We ran HSE06 on the vacancy-magnesium pair (VZn–MgZn) in zinc oxide (ZnO) (charge -1, spin 1/2, about Cs symmetry, nucleus: Zn with 4 O at 1.96 to 1.99 Å, 4.81 Å from the atom with the most spin, mean of 2 alike) (remark: the sign means little, as η is near 1) and found that its C_Q(⁶⁷Zn) is -3.46 MHz and its EFG asymmetry (V_xx − V_yy)/V_zz is 1.